{"formula": "BiSbSe2Te", "sg": "C2/m, monoclinic", "case": "two-dimensional (2D) nanosheet, thickness of 2 layers", "xc": "PBE+D3(BJ)", "electron affinity χ [eV]": 4.7}